DFT results

With r²SCAN+rVV10, we obtain for tantalum nitride (101̄1) [P6̄2m] grown on cubic trinickel silicide (110) a work of separation of 3.89 J/m², a shortest distance across of 1.88 Å and a contact potential of -0.37 eV. Calculations on cubic copper(I) iodide (100)/tetragonal cadmium tin arsenide (100), fit 2 with hybrid DFT (HSE06) (remark: not checked against measurements) yield a valence offset (film less substrate) of -0.58 eV and a conduction offset (film less substrate) of 1.78 eV. Calculations on the V-terminated vanadium diboride (0001)/Cu₃Au(111) interface with r²SCAN+rVV10 yield a work of separation of 3.97 J/m², a work of adhesion (at most twice the metal's surface energy) of 3.26 J/m², a contact angle of 0 degrees and a spacing of 2.04 Å. Calculations on hexagonal strontium(101̄1) grown on cubic magnesium phosphide (110) with r²SCAN+rVV10 (remark: this method failed a lab check: work of separation) yield a work of separation of 1.15 J/m². With r²SCAN with hybrid band edges, we obtain for the indium arsenide–Be₀.₇Mg₀.₃O₀.₇₃N₀.₁₈ interface (remark: a learned potential made the glass; this method failed its lab check) an electron barrier of 3.665 eV and a hole barrier of 1.927 eV. With DFT (r2SCAN), we obtain for a largely disordered Zr₃Zn gate electrode on alumina, with 7 O/nm² at the interface (remark: a learned potential made the glass) a work function of the parted electrode of 3.688 eV. With r²SCAN+rVV10 with HSE06 band edges, we obtain for Hf(0001) on GaPO4(01−12) (berlinite structure) an electron barrier of 2.25 eV. Calculations on tetragonal magnesium fluoride (101) covered by trigonal platinum ditelluride (0001) with r²SCAN+rVV10 with HSE06 band edges (remark: this method failed a lab check: a barrier's change between two metals on one substrate) yield an electron barrier of 3.79 eV and a hole barrier of 5.84 eV.